Calculated properties

bare α-Al2O3(0001), gain peak (mostly the C-H stretch of CH3 bonded to N; the highest in wavenumber of 3 such) in the infrared difference spectrum (after less before, reacting groups only, field normal to the surface, 20 cm-1 line width) of the step SiMe3(NMe2) → SiMe3* + NMe2*, 1.4 nm² cell | r2SCAN+rVV10 (remark: such values missed their lab check in r2SCAN+rVV10; the product may have lower forms) | harmonic frequency ω 3048 1/cm